formula & space group & case & functional & net magnetization [μB/atom] \\
\hline
iron cobalt nickel boride (FeCoNi$_{2}$B$_{4}$) & Pmm2 & 1/1 superlattice & DFT (LDA) & 0.09 \\
iron cobalt nickel boride (Fe$_{2}$CoNiB$_{4}$) & Pmc2$_{1}$ & 2/2 superlattice & DFT-PBEsol & 0.15 \\